Task: estimate the rev-vdW-DF2 result for the band of the Si-O stretch of OH bonded to Si (mixed with the bend of OH bonded to Si; motion of the slab's own bonds; 7 modes per cell) at the reacting site after the step O-MoOCl3* + NH3 → O-MoOCl2(NH2)* + HCl (earlier: MoOCl4 binds at O-H and loses Cl as HCl) on α-cristobalite SiO2(101) surface with 4.9 single silanol groups per nm² (computational cell 1.6 nm² in area) (remark: not checked against measurements; the product may have lower forms).
Answer: absolute IR intensity A per cell (E-field perpendicular to the surface) 250 km/mol